CCSD(T) with measured sublimation enthalpies gives the reaction Mo(PhEt)2(g) + 32 N2O(g) → Mo(s) + 16 CO2(g) + 10 H2(g) + 32 N2(g) (PhEt: ethylbenzene) a ΔH_rxn(298 K) of -95.63 eV.
ωB97M(2) with measured sublimation enthalpies gives deposition of solid Ru from gaseous Ru(PF3)5 and HCOOH by Ru(PF3)5 + 15 HCOOH → Ru + 15 CO2 + 5 PH3 + 15 HF, with all other species gaseous (remark: the same calculation in ωB97M-V missed its lab check) a ΔH_rxn(298 K) of 7.67 eV.
CCSD(T) with measured sublimation enthalpies predicts that the reaction Rh(EtCp)(chd)(g) + 35/2 H2(g) → Rh(s) + 13 CH4(g) (chd: 1,3-cyclohexadiene) has a ΔH_rxn(298 K) of -12.06 eV.
ωB97M(2) with measured sublimation enthalpies predicts that the reaction Ir(CH2CHCHCH2)Cp(g) + 47/2 H2O2(g) → Ir(s) + 9 CO2(g) + 29 H2O(g) (remark: the same calculation in ωB97M-V missed its lab check) has a ΔH_rxn(298 K) of -78.54 eV.